First-principles data

According to r²SCAN+rVV10, Li2CuI3 (Cmc21) has a D_calc of 4.21 g/cm^3, an E_compound − E_competing phases of 24 meV atom⁻¹ and a cohesive energy (E_coh) of 2.91 eV/atom. At the r²SCAN+rVV10 level, Ba2PbGe2O7 (P-1) shows a magnetization M of 0.0 Bohr magnetons per atom.